Computed values

Formula; Symmetry; Theory; Result
La4NTeSe2; Cmcm; r²SCAN+rVV10; "real part of the relative permittivity at 633 nm 1.7; imaginary part of the relative permittivity at 633 nm 3.9"
Rh2ZrSn; I4/mmm; DFT (r2SCAN); "n(Rh 4d) per atom summed over filled states 8.4; Rh 4d-band center vs. EF (occupied states) -3.07 eV; n(Zr 4d) per atom summed over filled states 3.0; Zr 4d-band center vs. EF (occupied states) -3.26 eV; n(Sn 5s) per atom summed over filled states 1.3; Sn 5s-band center vs. EF (occupied states) -8.89 eV"
Hf6InSb2; P-62m; DFT (r2SCAN); "width of the photon-energy range with hyperbolic dispersion 0.00 eV; mean interband ε″ (800–2500 nm) 31"
C13H9CoNO5; Imma; r²SCAN+rVV10; "electron DOS effective mass 11 m0; conduction-band effective DOS at 300 K 8.6e+20 cm^-3; gap to the next-higher conduction band in the same spin channel 0.01 eV; hole effective mass mh* 11 m0; valence-band density-of-states effective mass 7.1 m0; effective valence band density of states (300 K) 4.8e+20 cm^-3"
NdMo6Se8; R-3; DFT (r2SCAN); density of states at the Fermi energy 0.55 per eV per atom
Co28Ni; I-43m; DFT (r2SCAN); "saturation magnetization 1.92 T; spin polarization of the density of states at the Fermi level -67 %"
Li3UNp3S8; R-3m; DFT (r2SCAN); formation energy from the elements -1.87 eV per atom
YCoGa3; Pm-3m; DFT (r2SCAN); "L* (CIELAB colour) 80; CIE a* -1; b* -1; CIELAB chroma C* 1"
SrZnSnF6; P312; DFT (r2SCAN); "ab-plane hole mass 1.3 m0; hole mass parallel to the c-axis 1.4 m0"
Y6AuTe2; Pnma; r²SCAN+rVV10; "stiffness coefficient c44 39.8 GPa; stiffness coefficient c66 46.0 GPa"
Eu3ThAl8; R3m; DFT (r2SCAN); DOS(EF) (with SOC) 0.61 per eV per atom
C28H34N4O2; P-1; r²SCAN+rVV10; "nearest-neighbour H–N distance 1.02 Å; nearest-neighbour C–H distance 1.08 Å; nearest-neighbour C–O distance 1.24 Å; nearest-neighbour C–N distance 1.36 Å; distance between nearest carbon atoms 1.38 Å"